Calculated properties

Compound & Space group & Case & Theory & Remark & Result \\
\hline
Ca$_5$In$_2$ & C2/c, #15 & - & DFT (r2SCAN) & - & unit-cell edge length b 16.10 Å; cell parameter along the c axis 7.244 Å \\
Zr$_2$CoGe$_2$ & C2/m, #12 & Hf-for-Zr substitution (15-fold site), x_Hf = 8.33% & DFT (r2SCAN) & - & unit-cell edge length b 3.958 Å; volume change per atom -0.284 % \\
Pd$_3$In$_4$ & C2/m, #12 & - & DFT (r2SCAN) & - & unit-cell edge length b 4.219 Å; cell parameter along the c axis 10.10 Å; density ρ 8.736 g/cc; nearest-neighbor distance averaged over all atoms 2.725 Å; average distance d$_{avg}$ from In to the 6 nearest atoms 2.817 Å \\
TlHCl$_2$ & P2$_1$/m, #11 & sheet, 1 monolayer & r2SCAN+rVV10 & doubtful & unit-cell edge length b 4.511 Å \\
InAl$_5$Sb$_6$ & Cm, #8 & Te-for-Sb substitution (site 6 of 6), 1 in every 18 substituted & DFT (r2SCAN) & doubtful & unit-cell edge length b 4.430 Å; cell parameter along the c axis 10.50 Å \\
TeO$_2$ & Pmc2$_1$, #26 & - & HSE06+D3 & doubtful: two programs disagree under rev-vdW-DF2 & unit-cell edge length b 4.367 Å; cell parameter along the c axis 8.039 Å \\
Li3RhH4 & Cmcm & Pt substituting for Rh, 1 in 8 & DFT (r2SCAN) & - & unit-cell edge length b 8.866 Å; cell parameter along the c axis 8.756 Å; doped-site bond distance d$_{avg}$, averaged over the 4 nearest neighbours 1.638 Å; volume change per atom 0.870 % \\
Rb$_2$SiS$_3$ & C2/m, #12 & Se-for-S substitution (site 1 of 3), x_Se = 4.17% & hybrid DFT (HSE06) & - & unit-cell edge length b 6.944 Å; cell parameter along the c axis 9.755 Å; doped-site bond distance d$_{avg}$, averaged over the 2 nearest neighbours 2.341 Å; volume change per atom 0.574 % \\